{"compound": "amorphous InGaZnO4", "system": "In atom (bonded to 4 O; 3.32 Å from the defect) at an O vacancy (charge 0; the missing O was bonded to 2 Ga and 1 Zn; nearest metals Ga at 1.6 Å, Zn at 1.6 Å, Ga at 1.7 Å, Zn at 3.1 Å and In at 3.3 Å)", "method": "HSE06 on r2SCAN geometries", "remark": "such values missed their lab check, which had only other elements; a learned potential made the glass", "¹¹⁵In nuclear quadrupole coupling constant (C_Q) [MHz]": 182}